First-principles data

| Compound | Symmetry | System | Method | Remark | Average Fermi velocity [10⁵ m/s] |
|---|---|---|---|---|---|
| ZrN | P63/mmc, hexagonal | -0.5% uniaxial strain along [0001] | PBEsol | doubtful | 4.761 |
| NiCu | Cmmm, orthorhombic | - | PBE | - | 3.347 |